Computed values

Q: What does N12 give for the ordered Sr<sub>0.5</sub>Ca<sub>0.5</sub>Te<sub>2</sub> (100) surface (space group P4/nbm) (3.4 Å thin film)?
A: The CBM depth below vacuum is 3.50 eV.

Q: What does HSE06+D3 give for a nanosheet of ZrSnS<sub>3</sub>Se (space group Cm) (N = 2 layers) (remark: doubtful)?
A: The CBM depth below vacuum is 5.99 eV.

Task: estimate the HSE06 result for the ordered AgCl<sub>0.5</sub>Br<sub>0.5</sub> (010) surface (space group Fmm2) (17.7 Å thin film).
Answer: CBM depth below vacuum 3.99 eV

Task: estimate the LDA result for the sodium peroxide (010) surface (space group Immm) (19.4 Å thin film).
Answer: CBM depth below vacuum 2.61 eV

Q: What does PBEsol give for the Ga<sub>4</sub>NP<sub>2</sub>Sb (11-20) surface (space group P3m1) (9.5 Å thin film)?
A: The CBM depth below vacuum is 4.01 eV.

Q: What does r2SCAN give for the (010) surface of CsPdTe (space group C2/m) (4.6 Å film)?
A: The CBM depth below vacuum is 2.91 eV.

Task: estimate the HSE06 result for the Cu<sub>2</sub>InAlS<sub>2</sub>Se<sub>2</sub> (100) surface (space group C2) (11.0 Å thin film).
Answer: CBM depth below vacuum 3.52 eV

Q: What does PBEsol give for a neutral sulfur monovacancy (next to 2 Cu and 2 Zr) in a sheet of Cu<sub>2</sub>ZrS<sub>3</sub> (36-atom host supercell)?
A: The CBM depth below vacuum is 4.68 eV.

Q: What does HSE06 give for the HfTiSi<sub>2</sub>O<sub>8</sub> (010) surface (space group Immm) (9.4 Å thin film)?
A: The CBM depth below vacuum is 6.05 eV.

Q: What does LDA give for the Rb<sub>2</sub>MgHF<sub>3</sub> (100) surface (space group Immm) (6.1 Å thin film)?
A: The CBM depth below vacuum is 1.20 eV.

Task: estimate the LDA result for the (100) surface of MgZnSe2 (space group Pmn21) (4.1 Å film).
Answer: CBM depth below vacuum 3.67 eV

Q: What does HSE06 give for the (100) surface of Sr2CdAs2 (space group Cmc21) (4.4 Å film)?
A: The CBM depth below vacuum is 2.60 eV.

Task: estimate the r2SCAN+rVV10 result for a film, in (001) orientation, of gallium dibromide (thickness ~10 Å, Cl replacing the outermost Br atoms).
Answer: CBM depth below vacuum 3.60 eV

Task: estimate the MS-PBEl result for the ordered GaAs<sub>0.6</sub>Sb<sub>0.4</sub> (100) surface (space group I-4m2) (4.1 Å thin film).
Answer: CBM depth below vacuum 3.81 eV

Q: What does LDA give for the Ag<sub>2</sub>CrGaF<sub>8</sub> (010) surface (space group Cmmm) (11.4 Å thin film)?
A: The CBM depth below vacuum is 5.44 eV.

Q: What does HSE06 give for the Sn<sub>2</sub>Te<sub>5</sub> (100) surface (space group C2/m) (17.5 Å thin film)?
A: The CBM depth below vacuum is 3.71 eV.